Relaxed structures from a DFT study of Al on Y's site next to a vacancy of O in Y2O3 (Ia-3); on the Y site with 6 O at a mean 2.28 Å

They can include metastable forms, forms that only their symmetry keeps from distorting, and reference structures, such as a clean host or a free molecule. Many lattices were held, and may come from another functional. Learned potentials proposed many of the starting structures, and made any amorphous part.

A supercell with the defect (1 Al, 95 O and 63 Y atoms, charge -1, net moment 1 μB), relaxed in HSE06:
159
Lattice="0 -10.6089 -10.6089 -10.6089 10.6089 0 10.6089 0 -10.6089" pbc="T T T"
O 6.782 -6.684 -20.165
O 9.53 -9.11 -19.81
O 1.385 -1.045 -19.698
Y 7.608 -5.302 -18.563
Y -2.301 0.003 -18.571
Y 5.299 -2.647 -18.225
Y -0.007 2.662 -18.214
O 9.225 -6.336 -17.384
O 3.924 -4.263 -17.405
O 1.381 1.055 -17.404
O 6.348 -6.799 -17.289
O 1.043 -3.817 -17.294
O -1.032 -1.486 -17.29
O 6.788 -3.925 -16.954
O 3.813 -1.381 -16.963
O -1.491 1.383 -16.936
Y 7.95 -7.614 -15.905
Y 0.008 -5.322 -15.898
Y 5.297 -5.316 -15.914
Y 2.65 -3.004 -15.919
Y -2.63 -2.32 -15.923
Y 0.003 0.001 -15.916
Y 2.65 2.301 -15.913
O 3.807 -6.717 -14.861
O -1.476 -3.922 -14.868
O 9.109 -3.928 -14.855
O 1.497 -1.382 -14.872
O -3.855 1.365 -14.87
O 4.264 -3.822 -14.538
O -4.208 -1.515 -14.54
O 6.361 -1.496 -14.536
O 1.047 1.487 -14.53
O -1.045 3.817 -14.528
O 6.668 -6.367 -14.416
O 1.391 -4.257 -14.427
O -1.367 -1.042 -14.422
O 3.927 1.035 -14.423
O 3.863 -9.645 -14.328
Y 5.281 -7.97 -13.594
Y 0.004 -2.656 -13.612
Y -2.295 -5.316 -13.253
Y 3.002 -5.31 -13.254
Y -3.004 -0.008 -13.268
Y 2.304 -0.002 -13.264
Y 7.61 0 -13.255
Y -2.316 5.294 -13.262
Y -5.321 -2.663 -12.959
Y 0.045 -8.011 -12.893
Y 5.306 -2.656 -12.916
Y 0.001 2.652 -12.915
O 1.387 -6.304 -12.094
O -3.931 -4.261 -12.101
O 6.674 -4.264 -12.102
O 3.924 -1.045 -12.107
O -6.742 -0.936 -12.146
O -1.381 1.04 -12.109
O 1.383 4.264 -12.112
O 4.267 -6.791 -11.984
O -1.05 -3.804 -11.988
O 1.045 -1.488 -11.996
O -4.254 1.493 -11.996
O 6.337 1.484 -11.989
O 4.26 3.823 -11.989
O -1.079 6.761 -12.002
O 3.815 -3.922 -11.655
O -3.852 -1.379 -11.663
O 6.791 -1.386 -11.656
O 1.492 1.383 -11.655
O -1.484 3.916 -11.653
O -1.492 -6.681 -11.635
O 1.341 -9.091 -11.451
Y 2.622 -7.603 -10.596
Y -5.305 -5.295 -10.609
Y -0.002 -5.301 -10.603
Y 5.299 -5.309 -10.607
Y -2.662 -2.994 -10.614
Y -8.003 -2.284 -10.632
Y 2.649 -2.306 -10.612
Y -5.323 0.029 -10.612
Y -0.002 -0.003 -10.614
Y 5.302 -0.002 -10.608
Y -2.65 2.301 -10.616
Y 7.963 2.303 -10.604
Y 2.655 3.002 -10.611
Y 0.006 5.309 -10.616
Y -2.652 7.609 -10.605
O 1.492 -3.909 -9.555
O -1.494 -1.374 -9.58
O 3.808 1.38 -9.56
O -3.81 3.92 -9.572
O 1.498 6.68 -9.563
O -6.783 1.399 -9.546
O -1.52 9.216 -9.536
O 1.035 -6.752 -9.191
O -4.263 -3.813 -9.227
O -6.344 -1.475 -9.25
O 4.264 -1.501 -9.248
O -1.045 1.492 -9.239
O 1.042 3.815 -9.24
O -4.249 6.784 -9.235
O -1.387 -4.244 -9.109
O 1.378 -1.039 -9.134
O -3.929 1.045 -9.134
O 6.667 1.04 -9.111
O -6.672 4.283 -9.087
O 3.921 4.258 -9.12
O -1.373 6.338 -9.129
Y 0.009 -2.638 -8.279
Y 5.295 2.643 -8.291
Y -5.304 2.656 -8.305
Y 0 7.966 -8.313
Y -7.609 0.006 -7.965
Y -2.314 -0.005 -7.968
Y 2.988 -0.009 -7.954
Y -2.986 5.293 -7.963
Y 2.302 5.307 -7.957
Y 2.299 -5.286 -7.935
Y 0.001 2.657 -7.621
Y -5.292 7.943 -7.628
O -3.936 -1.044 -6.801
O 1.364 1.047 -6.824
O -1.368 4.259 -6.793
O -6.675 6.362 -6.771
O -3.922 9.546 -6.793
O 1.053 -3.813 -6.674
O -1.084 -1.474 -6.699
O -6.343 1.493 -6.678
O 4.253 1.467 -6.653
O -4.233 3.796 -6.691
O 3.835 -1.397 -6.419
O -1.509 1.383 -6.373
O 1.502 3.921 -6.361
O -3.799 6.668 -6.362
O -9.122 3.933 -6.322
Y 0.01 -5.271 -5.295
Y -2.639 -2.308 -5.306
Y -5.301 -0.003 -5.307
Y -0.035 0.083 -5.295
Y 2.597 2.282 -5.275
Y -2.637 3.004 -5.289
Y -5.292 5.274 -5.318
Y -7.872 7.647 -5.26
Y -5.315 10.545 -5.313
O -3.809 1.374 -4.26
O -6.796 3.903 -4.259
O 0.895 1.629 -4.065
O -1.069 3.848 -3.911
O -6.281 6.697 -3.927
O -1.339 -1.041 -3.809
O -3.925 4.246 -3.811
O -9.203 6.436 -3.798
Al -7.575 10.107 -3.07
Y -5.304 2.646 -3
Y -0.008 -2.642 -2.922
Y -7.596 5.308 -2.657
O -1.414 1.036 -1.489
O -9.694 8.96 -1.248
O -6.793 6.714 -1.058
Y 0.03 0.005 -0.043
